DFT results

r²SCAN run on half-Heusler HoPtSb, (111) face (remark: may be polar) finished: surface energy = 1.5 J/m²